crystal, space group, functional, calculated onset above band gap [eV], onset of direct absorption at 10 per μm [eV], direct absorption at 589 nm [per μm], efficiency of an ideal solar cell 0.5 μm thick by direct absorption [%]
Ag5BF8, I-4, r²SCAN shifted to the HSE06 gap, 0.25, 5.04, 0.00, 7.6
PdTeO3, P21/m, r²SCAN+rVV10 shifted to the HSE06 gap, 0.76, 3.38, 0.00, 6.2
BaBiHMg, P3m1, r²SCAN shifted to the HSE06 gap + spin-orbit coupling, 0.26, 2.20, 8.8, 21.2
HgFeCl2, C2/m, r²SCAN+U+rVV10 shifted to the HSE06 gap, 1.12, 2.62, 0.79, 8.3
molybdenite (MoS2), P63/mmc, r²SCAN+rVV10 shifted to the HSE06 gap, 0.61, 2.20, 3.0, 13.5
2H-MoTe2, -, r²SCAN+rVV10 shifted to the HSE06 gap, 0.22, 1.59, 29, 26.5
SScSeTl, R3m, r²SCAN+rVV10 shifted to the HSE06 gap, 1.82, 3.00, 0.00, 2.2
Cl18K2Nb6Sr, R-3, r²SCAN shifted to the HSE06 gap, 0.00, 1.59, 0.00, 16.6
N7Pa3Pu, Cmcm, r²SCAN shifted to the HSE06 gap, 0.34, 2.30, 2.4, 22.2
ordered PbTe0.5Se0.5, R-3m, r²SCAN+rVV10 shifted to the HSE06 gap, 0.27, 1.74, 34, 25.1
CuF8K2, C2/m, r²SCAN shifted to the HSE06 gap, 0.09, 3.86, 0.00, 6.6
FeGa2Se4, I-4, r²SCAN shifted to the HSE06 gap, 0.15, 3.79, 0.00, 7.4
Rb2Sc2PaSe6, C2/m, r²SCAN+rVV10 shifted to the HSE06 gap, 0.02, 4.06, 6.0, 20.2
YBi3Se6, P21/m, r²SCAN shifted to the HSE06 gap + spin-orbit coupling, 0.26, 1.60, 25, 19.8
Mn2S8Zr3, C2/m, r²SCAN shifted to the HSE06 gap, 0.47, 2.24, 4.9, 19.9
MnS14Sn2Y6, P3, r²SCAN shifted to the HSE06 gap, 0.03, 3.62, 0.00, 10.2